Computed values

| formula | space group | theory | remark | transverse speed of sound in a polycrystal [km/s] | elastic Debye temperature [K] |
|---|---|---|---|---|---|
| Cu₂CdGeSeS₃ | Cm | MACE-MPA-0 (machine-learned potential) | - | 2.207 | 266.2 |
| ordered CuZn₀.₅Hg₁.₅BSe₄ | C2 | MACE-MPA-0 (machine-learned potential) | - | 1.762 | 208.3 |
| Ba3SrO3 | R3m | MACE-MPA-0 (machine-learned potential) | - | 1.613 | 170.2 |
| Ba2Cu2SO3 | Fmmm | PBEsol | - | 2.584 | 334.0 |
| FeRu3Co2Ni2 | Fmm2 | PET-OMat-S (machine-learned potential) | - | 3.192 | 460.4 |
| Eu₂CoRu₃Si₄ | C222 | SevenNet-l3i5 (machine-learned potential) | - | 2.737 | 352.4 |
| ordered ScPt₅Sb₀.₅As₀.₅ | I4/mmm | MACE-MPA-0 (machine-learned potential) | - | 1.957 | 253.8 |
| ordered Ba₀.₅Sr₀.₅PtAl₆ | I4/mmm | PET-MAD-S 1.6 (machine-learned potential) | - | 3.206 | 387.7 |
| LaY₃Cu₄S₄Te₄ | P1 | PET-MAD-S 1.6+D3(BJ) (machine-learned potential) | - | 2.103 | 251.3 |
| ordered ZnSnP₀.₅Sb₀.₅Bi | P1 | PET-OMAD-S (machine-learned potential) | - | 1.707 | 183.6 |
| Si6CSn3Ge2 | C2 | SevenNet-0 (machine-learned potential) | - | 2.308 | 277.0 |
| MnFeAl4 | P4/mmm | PBEsol | - | 4.655 | 657.0 |
| Mg3ZrTa2Zn3Sn3 | P-1 | PET-MAD-S 1.6 (machine-learned potential) | - | 2.099 | 263.3 |
| Sc₆TeSSe | Cm | PET-MAD-S 1.6 (machine-learned potential) | - | 2.979 | 356.1 |
| Yb₄H₄BrCl₃ | I4mm | PBEsol | doubtful: it relaxed to a cell whose proportions differ from the given one's by over 8% | 1.841 | 240.6 |
| Ni₃Al₂AgCu₉ | Cm | EAM (force field) | - | 1.850 | 265.8 |